Simulation summary

[VASP (PBEsol)] SnO with Li impurities at 10^17 cm⁻³, grown at 400 °C under conditions corresponding to 1 on a scale from anion-poor (0) to anion-rich (1) (remark: an upper limit): log10 of the compensating charge density in cm⁻³ = 12
[our DFT code (r2SCAN)] 1200 °C-grown Si with 10^16/cm³ In doping (remark: an upper limit): log10 of the compensating charge density in cm⁻³ = 12
[our DFT code (r2SCAN)] GaP doped to 10^17.1 cm⁻³ with zinc, grown at 700 °C in 10^−2 bar of hydrogen with the anion chemical potential a fraction 0.55 of the way from the anion-poor to the anion-rich limit, and subsequently annealed at 500 °C (remark: an upper limit): log10 of the compensating charge density in cm⁻³ = 12
[HSE (25% exact exchange, 33% in cubic BN) defect energies in mass action] diamond (C) doped with boron to 10^20.1 cm⁻³ at a growth temperature of 1700 °C (remark: an upper limit): log10 of the compensating charge density in cm⁻³ = 12
[HSE (25% exact exchange in Si, 33% in Ge) defect energies with mass action] germanium alloyed with 16% silicon and grown at 800 °C with 10^20.11 gallium atoms per cubic centimeter (remark: an upper limit): log10 of the compensating charge density in cm⁻³ = 12
[our DFT code (r2SCAN)] GaAs grown at 550 °C with anion share 0.3, incorporating 50% GaSb and 10^19.5 zinc atoms per cm³ (remark: an upper limit): log10 of the compensating charge density in cm⁻³ = 12
[HSE06 defect energies in mass-action equilibrium] Cu2O with Na impurities at 10^17.1 cm⁻³, grown at 900 °C under conditions corresponding to 0.62 on a scale from anion-poor (0) to anion-rich (1): log10 of the compensating charge density in cm⁻³ = 14.07
[our DFT code (r2SCAN)] GaAs grown at 900 °C with anion share 0.4, incorporating 40% GaP and 10^18.25 beryllium atoms per cm³ (remark: an upper limit): log10 of the compensating charge density in cm⁻³ = 12